Calculated properties

With LDA, we obtain for tetragonal P42/nmc ZrO2 co-doped with Sc on 6.25% of cation sites and H on 3.12% of anion sites (unstressed, disorder represented by a single Zr30Sc2O62H2 quasirandom cell) (remark: the same calculation in r2SCAN+rVV10 missed its lab check) a ⟨ε^S⟩, static relative permittivity of 38.4, a lowest principal static κ at fixed strain of 20.9, an intermediate principal value of the clamped static dielectric tensor of 46.0 and a largest principal static relative permittivity ε^S of 48.2.
With r2SCAN+rVV10, we obtain for La+V co-substituted ZrO2 with the tetragonal P42/nmc structure (cation-site fractions: 9.38% La, 9.38% V) (unstressed, disorder represented by a single Zr26La3V3O64 quasirandom cell) (remark: this method missed its lab check; the tetragonal cell is distorted, and is tetragonal only on average) a ⟨ε^S⟩, static relative permittivity of 34.8, a lowest principal static κ at fixed strain of 25.2, an intermediate principal value of the clamped static dielectric tensor of 35.4 and a largest principal static relative permittivity ε^S of 43.8.
Calculations on tetragonal (P42/nmc) ZrO2 with Gd on 12.5% of the cation sites and compensating vacancies on 3.12% of the O sites (clamped to the polar phase's (001) plane at +2% biaxial strain, in its own lowest orientation, one quasi-random Zr28Gd4O62 cell) with r²SCAN (remark: the same calculation in r2SCAN+rVV10 missed its lab check; the tetragonal cell is distorted, and is tetragonal only on average) yield a ⟨ε^S⟩, static relative permittivity of 20.9, an ε⊥ at constant strain (4-fold axis in-plane) of 22.5, a lowest principal static κ at fixed strain of 17.2, an intermediate principal value of the clamped static dielectric tensor of 22.5 and a largest principal static relative permittivity ε^S of 22.9.
With r²SCAN, we obtain for tetragonal (P42/nmc) HfO2 with Al on 12.5% of the cation sites and W on 6.25% of the cation sites (stress-free, one quasi-random Hf26Al4W2O64 cell) (remark: the same calculation in r2SCAN+rVV10 missed its lab check; the tetragonal cell is distorted, and is tetragonal only on average) a ⟨ε^S⟩, static relative permittivity of 32.6, a lowest principal static κ at fixed strain of 17.7, an intermediate principal value of the clamped static dielectric tensor of 30.2 and a largest principal static relative permittivity ε^S of 49.7.
Calculations on perovskite BaTiO3 with 2 Ba replaced by Nd and 2 Ti by Al in a supercell of 8 formula units (one special quasirandom structure, relaxed to σ = 0, space group Cm, pseudocubic a ≤ b ≤ c, single-domain, T = 0 K, constant strain) with r2SCAN+rVV10 with PBEsol's Born charges and ε∞ (remark: this method missed its lab check; the cell is polar, so this may be a frozen ferroelectric's response) yield an average total (electronic + ionic) dielectric constant of 123, a total (electronic + ionic) dielectric constant along a of 237, a b-axis static dielectric constant of 66.8 and a c-axis static dielectric constant of 66.8.
With GGA-PBEsol, we obtain for Ruddlesden-Popper Sr5Ti4O13:Al (2 Al_Ti, 1 V_O, 2 f.u. cell) (minimum-energy arrangement found, unstressed, SG C2, Ruddlesden-Popper parent axes a ≤ b, single domain, T = 0 K, fixed strain) (remark: the same calculation in r2SCAN+rVV10 missed its lab check; the cell is polar, so this may be a frozen ferroelectric's response) an average total (electronic + ionic) dielectric constant of 98.4, a total (electronic + ionic) dielectric constant along a of 130, a b-axis static dielectric constant of 133 and a c-axis static dielectric constant of 32.4.
Calculations on monoclinic (P21/c) ZrO2 with Mg on 6.25% of the cation sites and Nb on 12.5% of the cation sites (stress-free, one quasi-random Zr26Nb4Mg2O64 cell) with GGA-PBEsol yield a ⟨ε^S⟩, static relative permittivity of 21.9, a lowest principal static κ at fixed strain of 17.9, an intermediate principal value of the clamped static dielectric tensor of 22.7 and a largest principal static relative permittivity ε^S of 25.1.
Calculations on lanthanum and vanadium co-doped HfO2, monoclinic P21/c polymorph, 9.38% and 9.38% of cation sites respectively (unstressed, disorder represented by a single Hf26La3V3O64 quasirandom cell) with HSE yield a ⟨ε^S⟩, static relative permittivity of 22.7, a lowest principal static κ at fixed strain of 17.6, an intermediate principal value of the clamped static dielectric tensor of 23.5 and a largest principal static relative permittivity ε^S of 26.9.
Calculations on S-for-anion substituted Pca21 ZrO2, 1.56% of the anion sites (relaxed lattice, Zr32O63S simulation cell) with LDA yield a ⟨ε^S⟩, static relative permittivity of 24.8, a clamped static relative permittivity along a (long axis) of 21.8, a clamped static relative permittivity along b of 27.2 and a static k value along the polar c axis at fixed strain of 25.5.
Calculations on tetragonal P42/nmc Hf0.5Zr0.5O2 co-doped with Sc on 6.25% of cation sites and H on 3.12% of anion sites (unstressed, disorder represented by a single Hf15Zr15Sc2O62H2 quasirandom cell) with HSE (remark: the same calculation in r2SCAN+rVV10 missed its lab check) yield a ⟨ε^S⟩, static relative permittivity of 55.9, a lowest principal static κ at fixed strain of 18.4, an intermediate principal value of the clamped static dielectric tensor of 72.8 and a largest principal static relative permittivity ε^S of 76.3.
Calculations on polar orthorhombic (Pca21) ZrO2 with Y on 6.25% of the cation sites and V on 6.25% of the cation sites (stress-free, one quasi-random Zr28Y2V2O64 cell) with HSE (remark: the polar phase is strongly distorted; linear only in small fields) yield a ⟨ε^S⟩, static relative permittivity of 42.4, a clamped static relative permittivity along a (long axis) of 22.2, a clamped static relative permittivity along b of 37.1 and a static k value along the polar c axis at fixed strain of 67.9.
Calculations on P21/c monoclinic ZrO2 with cation-site Al (6.25%) and anion-site Cl (3.12%) (unstressed, disorder represented by a single Zr30Al2O62Cl2 quasirandom cell) with LDA yield a ⟨ε^S⟩, static relative permittivity of 19.3, a lowest principal static κ at fixed strain of 16.2, an intermediate principal value of the clamped static dielectric tensor of 20.2 and a largest principal static relative permittivity ε^S of 21.5.
Calculations on yttrium and molybdenum co-doped HfO2, monoclinic P21/c polymorph, 6.25% and 3.12% of cation sites respectively (unstressed, disorder represented by a single Hf29Y2MoO64 quasirandom cell) with HSE yield a ⟨ε^S⟩, static relative permittivity of 18.0, a lowest principal static κ at fixed strain of 14.7, an intermediate principal value of the clamped static dielectric tensor of 18.5 and a largest principal static relative permittivity ε^S of 20.7.
With r²SCAN, we obtain for polar orthorhombic (Pca21) Hf0.5Zr0.5O2 with Pr on 12.5% of the cation sites and compensating vacancies on 3.12% of the O sites (stress-free, one quasi-random Hf14Zr14Pr4O62 cell) a ⟨ε^S⟩, static relative permittivity of 25.3, a clamped static relative permittivity along a (long axis) of 21.7, a clamped static relative permittivity along b of 26.0 and a static k value along the polar c axis at fixed strain of 28.2.
With r²SCAN, we obtain for tetragonal (P42/nmc) Hf0.5Zr0.5O2 with La on 9.38% of the cation sites and P on 9.38% of the cation sites (stress-free, one quasi-random Hf13Zr13La3P3O64 cell) (remark: the same calculation in r2SCAN+rVV10 missed its lab check; the tetragonal cell is distorted, and is tetragonal only on average) a ⟨ε^S⟩, static relative permittivity of 32.6, a lowest principal static κ at fixed strain of 26.3, an intermediate principal value of the clamped static dielectric tensor of 33.7 and a largest principal static relative permittivity ε^S of 37.9.
With GGA-PBEsol, we obtain for perovskite SrZrO3 with 2 N for O and 1 O vacancy in 8 formula units (lowest arrangement found, stress-free, space group P1, pseudocubic axes a ≤ b ≤ c, single domain at 0 K and fixed strain) (remark: the same calculation in r2SCAN+rVV10 missed its lab check; the cell is polar, so this may be a frozen ferroelectric's response) an average total (electronic + ionic) dielectric constant of 37.2, a total (electronic + ionic) dielectric constant along a of 37.3, a b-axis static dielectric constant of 38.2 and a c-axis static dielectric constant of 36.0.
Calculations on rock-salt BaO with 1 Ca for Ba in 16 formula units (stress-free, space group R3m, pseudocubic axes a ≤ b ≤ c, single domain at 0 K and fixed strain) with LDA (remark: the same calculation in r2SCAN+rVV10 missed its lab check; the cell is polar, so this may be a frozen ferroelectric's response) yield an average total (electronic + ionic) dielectric constant of 60.2, a total (electronic + ionic) dielectric constant along a of 60.2, a b-axis static dielectric constant of 60.2 and a c-axis static dielectric constant of 60.2.
Calculations on monoclinic (P21/c) Hf0.5Zr0.5O2 with C on 3.12% of the anion sites and compensating vacancies on 3.12% of the O sites (stress-free, one quasi-random Hf16Zr16C2O60 cell) with HSE yield a ⟨ε^S⟩, static relative permittivity of 18.2, a lowest principal static κ at fixed strain of 16.1, an intermediate principal value of the clamped static dielectric tensor of 18.9 and a largest principal static relative permittivity ε^S of 19.6.
With LDA, we obtain for perovskite-phase SrZrO3 with Cd occupying 1 of the Sr sites in 8 formula units (unstressed, Pm symmetry, axes ordered a ≤ b ≤ c (pseudocubic), single domain, 0 K, fixed strain) (remark: the same calculation in r2SCAN+rVV10 missed its lab check; the cell is polar, so this may be a frozen ferroelectric's response) an average total (electronic + ionic) dielectric constant of 32.9, a total (electronic + ionic) dielectric constant along a of 33.6, a b-axis static dielectric constant of 31.3 and a c-axis static dielectric constant of 33.7.
Calculations on rutile-phase TiO2 containing 1 Zn in place of Ti and 2 F in place of O per 16 formula units (lowest-energy arrangement found, stress-free relaxation, SG C2/m, a ≤ b per the ideal rutile cell, single domain at 0 K with strain fixed) with LDA (remark: the same calculation in r2SCAN+rVV10 missed its lab check; functionals disagree on whether it's polar; undoped rutile TiO2 comes out much too soft) yield an average total (electronic + ionic) dielectric constant of 213, a total (electronic + ionic) dielectric constant along a of 151, a b-axis static dielectric constant of 151 and a c-axis static dielectric constant of 338.
With HSE, we obtain for the polar Pca2₁ phase of Hf0.5Zr0.5O2 with 6.25 cat.% Ca and 12.5 cat.% Ta (unstressed, disorder represented by a single Hf13Zr13Ta4Ca2O64 quasirandom cell) a ⟨ε^S⟩, static relative permittivity of 24.6, a clamped static relative permittivity along a (long axis) of 20.8, a clamped static relative permittivity along b of 27.2 and a static k value along the polar c axis at fixed strain of 25.8.
Calculations on tetragonal P42/nmc Hf0.5Zr0.5O2 co-doped with Sc on 3.12% of cation sites and F on 1.56% of anion sites (unstressed, disorder represented by a single Zr16Hf15ScO63F quasirandom cell) with HSE (remark: the same calculation in r2SCAN+rVV10 missed its lab check; functionals disagree widely) yield a ⟨ε^S⟩, static relative permittivity of 69.4, a lowest principal static κ at fixed strain of 18.0, an intermediate principal value of the clamped static dielectric tensor of 82.1 and a largest principal static relative permittivity ε^S of 108.0.
Calculations on an anatase-based superlattice with TiO2 and ZrO2 layers parallel to the (001) plane (5 and 1 cation planes in turn, stress-free, space group C2221, the ideal anatase cell's axes a ≤ b, single domain at 0 K and fixed strain) with LDA (remark: the same calculation in r2SCAN+rVV10 missed its lab check; functionals disagree on whether it's polar) yield an average total (electronic + ionic) dielectric constant of 78.8, an ε⊥(ω = 0) normal to the layers of 22.4, a total (electronic + ionic) dielectric constant along a of 107, a b-axis static dielectric constant of 107 and a c-axis static dielectric constant of 22.4.
Calculations on perovskite SrZrO3 with 1 Zn for Zr and 1 O vacancy in 8 formula units (lowest arrangement found, stress-free, space group P1, pseudocubic axes a ≤ b ≤ c, single domain at 0 K and fixed strain) with r2SCAN+rVV10 with PBEsol's Born charges and ε∞ (remark: this method missed its lab check) yield an average total (electronic + ionic) dielectric constant of 29.3, a total (electronic + ionic) dielectric constant along a of 31.5, a b-axis static dielectric constant of 28.6 and a c-axis static dielectric constant of 27.8.